According to HSE06, a silicon atom occupying a phosphorus lattice site (SiP) (site 1 of 4) in Al8P5Sb3 (Amm2, No. 38) (substitution level 1/20) (remark: doubtful: the k-mesh, or the interpolation on it, may be too coarse) has a calculated widest gap near the Fermi level of 1.163 eV.

At the vdW-DF2 level, a neutral cobalt-on-palladium antisite defect (CoPd) in FeCoPdNi (P4mm, No. 99) (32 atoms per supercell) shows a density of states within about 0.4 eV of the Fermi level of 1.087 states/eV per atom, a spin polarisation near the Fermi level of -62.14 %, a net spin moment of the cell of 43.72 μB and a largest spin moment on one atom of 2.655 μB.

According to HISS, a (110) film of EuIn4 (about 9 Å thick, with Sn for the outermost In) (remark: doubtful) has a density of states within about 0.2 eV of the Fermi level of 0.291 states/eV per atom.

At the HSE06 level, Y2PdAu3Al4 (P-4m2) shows a density of states within about 0.4 eV of the Fermi level of 0.390 states/eV per atom.